Calculated properties

| Compound | Symmetry | System | Theory | Remark | Result |
|---|---|---|---|---|---|
| InPS2Se2 | P1, No. 1 | zinc-on-indium substitution, substituted fraction x = 1/6 | hybrid DFT (HSE06) | - | calculated largest Eg near the Fermi energy 2.845 eV; calculated E_gap (HOMO-LUMO) 0.000 eV |
| In3Pd6Ag3Au2Ni | Cm, No. 8 | - | DFT (r2SCAN) | doubtful: the run may have ended in a false, metastable or unconverged electronic or spin state | N(E) within ~0.4 eV of EF 0.596 states/eV per atom; spin polarization near EF -30.28 %; largest local magnetic moment (spin contribution) 0.979 μB; E_mix (ref. AuAgPd2In and NiAgPd2In, both R3m) 16.67 meV/atom |
| ordered NiGa0.8Al0.2 | P4/mmm, No. 123 | (101) surface plane, 8.5 Å slab | r2SCAN+rVV10 | - | WF 4.74 eV |
| Mn3CoFe6Ni6 | I4mm | - | MEAM (force field) | - | atomic volume 11.6 Å^3/atom |
| SnZnCs2Te4 | I-42m, No. 121 | (100) surface plane, 4.5 Å slab | DFT (r2SCAN) | - | surface energy γ 0.20 J/m² |
| V3SiC | Pnma, No. 62 | - | DFT (PBEsol) | - | minimum optical phonon frequency ω_min at the Γ point (imaginary modes negative) 123.5 cm⁻¹ |
| Ni3CoSc4 | P4/mmm, No. 123 | (110) surface plane, 6.6 Å slab | DFT (PBEsol) | - | N(E) within ~0.2 eV of EF 0.781 states/eV per atom; largest local magnetic moment (spin contribution) 0.000 μB |
| Ta4AuC2P | P-6m2 | neutral C-on-Au antisite, 32-atom cell | DFT (r2SCAN) | - | N(E) within ~0.4 eV of EF 0.323 states/eV per atom |
| LaGeI | P-3m1, No. 164 | 2D sheet, 1L | rVV10 | doubtful | WF 4.19 eV |
| Ca2AgCu2 | C2/c | (010) surface, 11.1 Å film | DFT (r2SCAN) | - | nearest-neighbor distance averaged over all atoms 2.667 angstrom; film thickness (nucleus to nucleus) 9.625 angstrom; minimum distance between any two atoms 2.392 angstrom |
| VPd3 | Pm-3m | - | DFT (LDA) | - | N(E) within ~0.4 eV of EF 1.063 states/eV per atom; spin polarization near EF 72.03 %; largest local magnetic moment (spin contribution) 1.210 μB |
| TiSi2C3 | Imm2, No. 44 | (010) surface plane, 9.6 Å slab | hybrid DFT (HSE06) | - | surface energy γ 2.48 J/m² |
| ordered Cd0.5Zn0.5S | Pmn21, No. 31 | (110) surface plane, 6.8 Å slab | DFT (r2SCAN) | - | E_vac − E_CBM 3.84 eV |
| Ni4Pt7 | P-1, No. 2 | (100) surface plane, 13.6 Å slab | DFT (r2SCAN) | doubtful | surface energy γ 1.93 J/m² |
| Zn8Hg4InCd11S24 | P3m1, No. 156 | - | vdW-DF2 | doubtful: the moment doesn't fit the electron count, so bands are partly filled on this k-mesh | largest local magnetic moment (spin contribution) 0.071 μB |
| Sc2SbBi | Pbcm, No. 57 | (010) surface plane, 10.8 Å slab | sX-LDA | - | calculated band-gap energy 0.00 eV |
| ordered MgSe0.5Te0.5 | Cm, No. 8 | arsenic-on-selenium substitution (site 2 of 2), substituted fraction x = 1/12 | DFT (LDA) | doubtful: it includes the strain energy of another functional's geometry | substitutional energy 2.89 eV |
| CuBO2 | I-42d, No. 122 | (110) surface plane, 6.1 Å slab | DFT (PBEsol) | - | IP 5.32 eV |
| Ba3TaSn2O9 | P4/mmm | neutral Ta interstitial, 30-atom cell, from the pure elements | SevenNet-l3i5 (machine-learned potential) | - | ΔEf 3.89 eV |
| Mo8Ti2Ge3Si3 | P1, No. 1 | neutral titanium-site vacancy, pure-element reservoirs, 32-atom supercell | DFT (LDA) | doubtful: it includes the strain energy of another functional's geometry | ΔEf 2.86 eV |
| Rh4Cu5 | I4/mmm | Al substituting for Cu (next to 4 Cu and 8 Rh), 1 in 15 | DFT (PBEsol) | - | substitutional energy -1.77 eV |
| AgCrY2C | P4/mmm, No. 123 | - | DFT (r2SCAN) | - | N(E) within ~0.4 eV of EF 0.419 states/eV per atom; spin polarization near EF -5.84 %; largest local magnetic moment (spin contribution) 2.489 μB |
| Mn3Co4Ga | I4/mmm | (100) surface, 7.9 Å film | DFT (r2SCAN) | - | magnetization M 1.96 μB/atom |
| Bi2Ni2ZrMg | I-42d, No. 122 | (110) surface plane, 6.6 Å slab | r2SCAN+rVV10 | - | surface energy γ 1.43 J/m² |